- zinc-blende SiC: r²SCAN theoretical minimum vertical band gap 5.061 eV [expt.: smallest direct gap = 6.0 eV (3C, 298 K)]
- SnGeO4 (space group No. 119), +1.2% uniaxial strain parallel to [001]: rigid-ion Morse (force field) (remark: without LO-TO splitting) highest optical phonon frequency at Γ 840 cm^-1
- V2TiWO8 (space group No. 65): r²SCAN density of states within about 0.4 eV of the Fermi energy 0.349 states/eV per atom, DOS spin polarization near E_F 74.30 %, largest atomic spin magnetic moment 1.495 Bohr magnetons
- NbV3O8 (space group Cmmm), +6.75% shear strain between [001] and [100]: GGA-PBE net magnetic moment μ 0.33 μB/atom
- cotunnite-type BaH2: GGA-PBEsol static dielectric constant κ 10.6
- InScY2N4 (space group No. 160), -1.2% biaxial strain parallel to (0001): GGA-PBE strain along the (0001) plane normal 0.621 %
- Al3GaAs3Sb (space group No. 160): PET-MAD-S 1.6+D3(BJ) (machine-learned potential) minimum optical phonon frequency ω_min at the Γ point (imaginary modes negative) 45.97 cm^-1
- rock-salt ZrS: GGA-PBEsol incompressibility 149 GPa